First-principles data

At the rev-vdW-DF2 level, the band of the wag of H bonded to Ge and Si (mixed with the torsion of GeH2 bonded to Ge; one mode per cell) at the reacting site after the step Ge2H6(g) → Ge2H5* + H* (at neighbouring atoms of two dimers in one row (bare Si and bare Si)) on bare silicon (001) surface with a 2×1 reconstruction (cell covering 2.4 square nanometres) (remark: not checked against measurements; the product may have lower forms) shows an IR intensity per cell with the field normal to the surface of 0.9 km/mol.
At the r²SCAN+rVV10 level, the band of the rock of CH3 bonded to Si (the 3rd highest in wavenumber of 3 such; 4 modes per cell) on amorphous SiO2 surface carrying 2.1 × 10¹⁴ OSi(CH3)3/cm² and 2.1 × 10¹⁴ OH/cm² (cell covering 1.5 square nanometres) (remark: not checked against measurements; one small patch, and a learned potential made the glass) shows an IR intensity per cell with the field normal to the surface of 0.6 km/mol.
At the GGA-PBEsol level, the band of the umbrella of CH3 bonded to N (2 modes per cell) at the reacting site before the step N-Hf(NH2)(NEtMe)2* + NH3 → N-Hf(NH2)2(NEtMe)* + HNEtMe (earlier: Hf(NEtMe)4 binds at N-H and loses NEtMe as HNEtMe, then NH3 replaces the grafted group's NEtMe with NH2, releasing HNEtMe) on β-phase Si3N4 (0001) surface with areal densities of 6.0 NH2/nm² and 6.0 NH/nm² (cell covering 1.5 square nanometres) (remark: not checked against measurements; rough, from few k-points) shows an IIR per cell (in-plane, x + y) of 9.9 km/mol.
According to r²SCAN+rVV10, the band of the antisymmetric stretch of H bonded to Mo and Si (mixed with the symmetric stretch of H bonded to Mo and Si; one mode per cell) at the reacting site after the step SiH2Cl* → SiH2* + Cl* (earlier: SiH2Cl2 dissociates at its bond to Cl) on clean Mo(110) surface (cell covering 1.1 square nanometres) (remark: not checked against measurements; the product may have lower forms) has an IR intensity per cell with the field normal to the surface of 0.7 km/mol.